First-principles data

Formula & Case & Theory & Remark & Reaction energy relative to the bare film per O replaced by 2 Cl, consuming HCl and releasing H$_{2}$O (negative if favorable) [eV] \\
\hline
t-HfO$_{2}$ (110) slab in vacuum (P42/nmc, 6 cation layers) & Miller indices refer to a 3.6 × 3.6 × 5.2 Å cell, 1 O per 26 Å² cell on each surface replaced by 2 Cl each & r2SCAN+rVV10 & not checked against measurements; the film left that phase as it relaxed, and what it became depends on the search; the bare film was held to its symmetry & -2.198 \\